Calculated properties

When HgCdGeTe4 in I-4 is calculated with HSE06, the calculated bandgap is 0.91 eV.